r²SCAN+rVV10 gives BaCaIrGa in R3m an electrons per atom (filled shells, Ba 5p) of 6.0, a band centre from the Fermi level (filled shells, Ba 5p) of -14.16 eV, an electrons per atom (filled shells, Ir 5d) of 8.4, a band centre from the Fermi level (filled shells, Ir 5d) of -2.48 eV, an electrons per atom (filled shells, Ga 4s) of 1.5 and a band centre from the Fermi level (filled shells, Ga 4s) of -6.86 eV.

DFT-r2SCAN gives Rb3BO3 in P21/c an electrons per atom (filled shells, Rb 4p) of 5.9, a band centre from the valence band top (filled shells, Rb 4p) of -10.55 eV, an electrons per atom (filled shells, B 2p) of 1.1, a band centre from the valence band top (filled shells, B 2p) of -3.61 eV, an electrons per atom (filled shells, O 2p) of 5.2 and a band centre from the valence band top (filled shells, O 2p) of -2.05 eV.

r²SCAN+U predicts that NaV2Cl6 in C2/m has an electrons per atom (filled shells, V 3d) of 3.5, a band centre from the Fermi level (filled shells, V 3d) of -1.94 eV, an electrons per atom (filled shells, Cl 3p) of 5.5 and a band centre from the Fermi level (filled shells, Cl 3p) of -3.67 eV.

DFT-r2SCAN predicts that Li3La2CeS6 in C2/m has an electrons per atom (filled shells, La 5d) of 1.7, an electrons per atom (filled shells, La 4f) of 0.2, a band centre from the valence band top (filled shells, La 4f) of -2.64 eV, an electrons per atom (filled shells, Ce 5d) of 1.8, an electrons per atom (filled shells, Ce 4f) of 1.2 and a band centre from the valence band top (filled shells, Ce 4f) of -0.30 eV.